DFT results

compound & method & remark & hopping barrier on the upper terrace [eV] & hopping barrier along the step's foot [eV] & barrier for descending the step by a hop, from its upper edge [eV] & Ehrlich-Schwoebel barrier by a hop (descent saddle less terrace saddle) [eV] & barrier for descending the step by exchange, from its upper edge [eV] & Ehrlich-Schwoebel barrier by exchange (descent saddle less terrace saddle) [eV] \\
\hline
isolated Cr adatom at a close-packed step edge of Ag(100) & r²SCAN+rVV10 & this method missed its lab check on barriers & 0.438 & 0.291 & 0.664 & 0.292 & 0.444 & 0.072 \\